First-principles data

With DD-PBE0 on HSE06 geometries, we obtain for Co at an interstitial site in sapphire (Al2O3) (charge 0, spin 1/2, about C1 symmetry, nucleus: Al with 5 O at 1.83 to 1.99 Å, 2.38 Å from the atom with the most spin) (remark: this charge is never the stable one) a quadrupole coupling eQVzz/h of ²⁷Al of 5.00 MHz and a net spin on the atom (in its Voronoi cell) of -0.016 electrons.

Calculations on a pair made of substitutional Ge on the Al site and substitutional Ga on the Al site in AlN (charge 0, spin 1/2, about Cs symmetry, nucleus: Al with 4 N at 1.86 to 1.89 Å, 3.19 Å from the atom with the most spin) with r2SCAN on HSE06 geometries (remark: this charge is never the stable one) yield a quadrupole coupling eQVzz/h of ²⁷Al of 1.76 MHz and a net spin on the atom (in its Voronoi cell) of 0.014 electrons.